Calculated properties

the study of doping limits (r2SCAN+rVV10, against HSE06's band edges) gives NiAs-type magnesium selenide a p-type pinning energy relative to the VBM of -0.25 eV, an n-type doping limit below the conduction band minimum of 0.40 eV and a larger of the n-type and p-type doping limits of 0.40 eV. r2SCAN meta-GGA gives the (211) surface of Pd8Zn3Al4Ge [Pm-3m] a surface energy of 1.36 J/m^2. r2SCAN+D4 predicts that BC7 [P63/mmc] has a heat of formation of 0.15 eV atom⁻¹. r2SCAN meta-GGA gives CaBe2SiO5 [P31c] a total magnetic moment per atom of 0.00 μB/atom. r2SCAN meta-GGA gives Ni2SbTe [P-6m2] a heat of formation of -0.20 eV atom⁻¹. r2SCAN meta-GGA gives Th2NaS3(0001) surface [P-3m1] an electron work function of 1.21 eV. r2SCAN meta-GGA gives TaSc3C4 [Pm-3m] a bulk modulus B_0 of 207 GPa. r2SCAN meta-GGA predicts that the (02-21) surface of Mn9Pd10Ge8 [R3m] has a surface energy of 1.32 J/m^2. r2SCAN meta-GGA gives the (10-11) surface of Ti4SnC3 [P63/mmc] a surface energy of 2.06 J/m^2. the study of a defect (r2SCAN+rVV10, against HSE06's band edges, with one trapped carrier's self-interaction removed) gives N on Se's site in ZnInAl2AsSe4 [C2] a ΔE_f of the defect at midgap under optimal growth conditions for its formation of 2.60 eV. r2SCAN meta-GGA predicts that CoTh2Ge2(20-1) surface [C2/m] has an electron work function of 3.00 eV. r2SCAN meta-GGA predicts that Zr4ON3(010) surface [Cmmm] has a surface energy of 1.58 J/m^2. HSE06 hybrid DFT predicts that PTO [Fd-3m] has a heat of formation of -2.16 eV atom⁻¹. In the lab, PbTiO3 (macedonite, P4mm) shows a formation enthalpy of -1198.7 kJ/mol (298.15 K). a hydrogen-like model (on r2SCAN+rVV10's band mass) gives substitutional Mg on the Sb site in Sb2TeSe2 [R3m] (remark: a hydrogen-like estimate) a deepest defect energy level (above the VBM or below the CBM, whichever is closer) of 0.00 eV and an E_A − E_V for Mg of 0.00 eV. r2SCAN+rVV10 gives Sc5AsS4 [Immm] a modulus of rigidity of 63 GPa and an E-modulus of 157 GPa. r2SCAN meta-GGA predicts that Mn3Zr2Ge [R-3m] has a max. atomic moment of 3.29 Bohr magnetons, a magnetization of 0.20 T, a magnitude of the spin polarization at the Fermi level of 18 % and an energy by which FM order is favored over the best competing order of -58 meV per magnetic atom.